First-principles data

With r2SCAN, we obtain for an H atom (neighbours Zn at 1.59 Å (which has 3 O), Zn at 1.88 Å (4 O); nearest O at 2.40 and 2.59 Å) at an O vacancy with one H 3.9 Å away (charge -1; as H on metal; the missing O was bonded to 1 In and 3 Zn; the metals nearest to the vacant site are Zn at 1.5 Å, Zn at 1.7 Å, Zn at 1.8 Å, Zn at 2.6 Å and Zn at 2.9 Å) in a-In-Zn-O (cation ratio In:Zn = 1:3) (remark: such values missed their lab check, which had only other elements; a learned potential made the glass; metals trap two of the electrons, and in HSE06 such forms are almost never as stable as charge +1) a quadrupole coupling C_Q of ²H of 0.078 MHz and a field-gradient asymmetry η of 0.06.

With r2SCAN, we obtain for an H atom (of a hydroxyl; nearest O at 0.973 and 1.85 Å; its O has Ga at 1.89 Å (which has 5 O), In at 2.27 Å (5 O)) at interstitial H (charge -1; as a hydroxyl; nearest metals Ga at 2.4 Å, Ga at 2.5 Å, In at 2.6 Å, In at 2.7 Å and Zn at 3.2 Å) in amorphous In-Ga-Zn-O (In:Ga:Zn = 3:1:2) (remark: such values missed their lab check, which had only other elements; a learned potential made the glass; it may ionize in a larger cell; metals trap two of the electrons, and in HSE06 such forms are almost never as stable as charge +1) a quadrupole coupling C_Q of ²H of 0.262 MHz and a field-gradient asymmetry η of 0.09.

Calculations on an H atom (of a hydroxyl; nearest O at 0.986 and 1.89 Å; its O has Zn at 1.97 Å (which has 4 O), Zn at 1.97 Å (4 O), Zn at 2.10 Å (4 O)) at interstitial H (charge +1; as a hydroxyl; nearest metals Zn at 2.4 Å, Zn at 2.5 Å, Zn at 2.6 Å, Ga at 2.9 Å and Zn at 3.2 Å) in amorphous In-Ga-Zn-O (In:Ga:Zn = 2:1:3) with r2SCAN (remark: such values missed their lab check, which had only other elements; a learned potential made the glass; includes a lasting rearrangement of the glass) yield a quadrupole coupling C_Q of ²H of 0.235 MHz and a field-gradient asymmetry η of 0.01.

Calculations on an H atom (neighbours Ga at 1.55 Å (which has 3 O), In at 2.41 Å (5 O); nearest O at 2.61 and 2.65 Å) at an O vacancy holding two H (charge 0; as two H on metals; the missing O was bonded to 2 In and 2 Ga; nearest metals Ga at 1.8 Å, In at 2.3 Å, Ga at 2.5 Å, In at 2.6 Å and Ga at 3.5 Å) in a-In-Ga-O (cation ratio In:Ga = 3:1) with HSE06 on r2SCAN geometries (remark: such values missed their lab check, which had only other elements; a learned potential made the glass) yield a quadrupole coupling C_Q of ²H of 0.081 MHz and a field-gradient asymmetry η of 0.15.